First-principles data

gas-phase dissociation Ru(dmbd)(CO) → Ru(dmbd) + CO, dmbd: 2,3-dimethylbutadiene | PBE0-D3(BJ)//ωB97X-D3(BJ) (remark: not checked against measurements) | 0 K bond dissociation energy 2.43 eV
the gas-phase dissociation HfCp2H2 → HfCp2H + H | PBE0-D3(BJ)//ωB97X-D3(BJ) (remark: not checked against measurements) | 0 K bond dissociation energy 3.00 eV
cleavage of the SiClBrI–F bond in gas-phase SiFClBrI | CCSD(T)//ωB97X-D3(BJ) (remark: not checked against measurements) | 0 K bond dissociation energy 6.43 eV
the gas-phase dissociation LaCl2(NMe2) → LaCl2 + NMe2 | PBE0-D3(BJ)//ωB97X-D3(BJ) (remark: not checked against measurements) | 0 K bond dissociation energy 3.60 eV
gas-phase dissociation MoCp2 → MoCp + Cp | ωB97M-V//ωB97X-D3(BJ) (remark: not checked against measurements) | 0 K bond dissociation energy 5.43 eV
gas-phase dissociation MoCp2Br → MoCpBr + Cp | ωB97M-V//ωB97X-D3(BJ) (remark: not checked against measurements) | 0 K bond dissociation energy 3.69 eV
gas-phase dissociation SiMe2Br → SiMeBr + CH3 | ωB97M-V//ωB97X-D3(BJ) (remark: not checked against measurements) | 0 K bond dissociation energy 2.28 eV
removal of NH2 from gaseous B(NH2)2 to leave B(NH2) | PBE0-D3(BJ)//ωB97X-D3(BJ) (remark: not checked against measurements) | 0 K bond dissociation energy 4.16 eV
the gas-phase dissociation MnO2Cl → MnOCl + O | CCSD(T)//ωB97X-D3(BJ) (remark: not checked against measurements; some of this molecule's thresholds have a large triples correction; a ground state's spin is unsure; spin-contaminated) | 0 K bond dissociation energy 4.16 eV
cleavage of the GeH–F bond in gas-phase GeHF | CCSD(T)//ωB97X-D3(BJ) (remark: not checked against measurements) | 0 K bond dissociation energy 5.28 eV
cleavage of the SbOBr–O bond in gas-phase SbO2Br | r²SCAN-D4//ωB97X-D3(BJ) (remark: not checked against measurements) | 0 K bond dissociation energy 2.39 eV
the gas-phase dissociation RuCl(CO)3 → Ru(CO)3 + Cl | r²SCAN-D4//ωB97X-D3(BJ) (remark: not checked against measurements) | 0 K bond dissociation energy 3.49 eV
gas-phase dissociation Ti(NEt2)2 → Ti(NEt2) + NEt2 | r²SCAN-D4//ωB97X-D3(BJ) (remark: not checked against measurements; a ground state's spin is unsure) | 0 K bond dissociation energy 3.42 eV
gas-phase dissociation 4-MeC6H4NH2 → C7H8N (SMILES Cc1ccc([NH])cc1) + H, parent molecule: 4-methylaniline | ωB97M-V//ωB97X-D3(BJ) (remark: not checked against measurements) | 0 K bond dissociation energy 3.83 eV
cleavage of the LaBr(NH2)–Br bond in gas-phase LaBr2(NH2) | ωB97M-V//ωB97X-D3(BJ) (remark: not checked against measurements) | 0 K bond dissociation energy 4.78 eV
the gas-phase dissociation GeCl2(NH3) → GeCl2 + NH3 | CCSD(T)//ωB97X-D3(BJ) (remark: not checked against measurements) | 0 K bond dissociation energy 0.83 eV
the gas-phase dissociation SiEt(OMe) → SiEt + OCH3 | PBE0-D3(BJ)//ωB97X-D3(BJ) (remark: not checked against measurements) | 0 K bond dissociation energy 4.44 eV
gas-phase dissociation Sb(vinyl)3 → Sb(vinyl)2 + C2H3 | r²SCAN-D4//ωB97X-D3(BJ) (remark: not checked against measurements) | 0 K bond dissociation energy 2.40 eV
gas-phase dissociation GeEt → Ge + C2H5 | CCSD(T)//ωB97X-D3(BJ) (remark: not checked against measurements; an atom's spin-orbit lowering may be too small) | 0 K bond dissociation energy 2.41 eV
cleavage of the HfCl2(OH)–Cl bond in gas-phase HfCl3(OH) | PBE0-D3(BJ)//ωB97X-D3(BJ) (remark: not checked against measurements) | 0 K bond dissociation energy 5.22 eV
removal of NH3 from gaseous InCl(NH3) to leave InCl | ωB97M-V//ωB97X-D3(BJ) (remark: not checked against measurements) | 0 K bond dissociation energy 0.43 eV
gas-phase dissociation BaMe → Ba + CH3 | r²SCAN-D4//ωB97X-D3(BJ) (remark: not checked against measurements) | 0 K bond dissociation energy 2.04 eV
cleavage of the WOCl–O bond in gas-phase WO2Cl | r²SCAN-D4//ωB97X-D3(BJ) (remark: not checked against measurements) | 0 K bond dissociation energy 7.33 eV
the gas-phase dissociation IrOCl2 → IrCl2 + O | r²SCAN-D4//ωB97X-D3(BJ) (remark: not checked against measurements) | 0 K bond dissociation energy 4.65 eV
gas-phase dissociation Se(NMe2)(OH) → Se(NMe2) + OH | ωB97M-V//ωB97X-D3(BJ) (remark: not checked against measurements) | 0 K bond dissociation energy 2.58 eV
cleavage of the SiF2Cl–I bond in gas-phase SiF2ClI | PBE0-D3(BJ)//ωB97X-D3(BJ) (remark: not checked against measurements) | 0 K bond dissociation energy 3.25 eV
gas-phase dissociation Mo(NCMe) → Mo + MeCN, NCMe: acetonitrile | ωB97M-V//ωB97X-D3(BJ) (remark: not checked against measurements) | 0 K bond dissociation energy 0.58 eV
cleavage of the BI2–Br bond in gas-phase BBrI2 | CCSD(T)//ωB97X-D3(BJ) (remark: not checked against measurements) | 0 K bond dissociation energy 4.09 eV
gas-phase dissociation ZnMe2(PH3) → ZnMe(PH3) + CH3 | PBE0-D3(BJ)//ωB97X-D3(BJ) (remark: not checked against measurements) | 0 K bond dissociation energy 3.01 eV
cleavage of the Mo(NH2)–O bond in gas-phase MoO(NH2) | CCSD(T)//ωB97X-D3(BJ) (remark: not checked against measurements; some of this molecule's thresholds have a large triples correction; a structure keeps a stray imaginary mode) | 0 K bond dissociation energy 6.69 eV
cleavage of the CHFBr–Cl bond in gas-phase CHFClBr | B2GP-PLYP-D3(BJ)//ωB97X-D3(BJ) (remark: not checked against measurements) | 0 K bond dissociation energy 3.34 eV
the gas-phase dissociation HSO2 → S(O)H + O | B2GP-PLYP-D3(BJ)//ωB97X-D3(BJ) (remark: not checked against measurements) | 0 K bond dissociation energy 3.74 eV